Computed values

| Formula | Space group | Case | Theory | Remark | Result |
|---|---|---|---|---|---|
| Ba$_{4}$Pt$_{4}$In$_{2}$SnPbGe$_{8}$ | #107 | - | HSEsol | - | cell volume per atom 22.8 Å^3/atom |
| CaLa5S8 | I-4 | neutral Ca-on-La antisite (site 1 of 2), 28-atom cell, from the pure elements | HSE06 | doubtful: it includes the strain energy of another functional's geometry | defect formation energy -0.08 eV |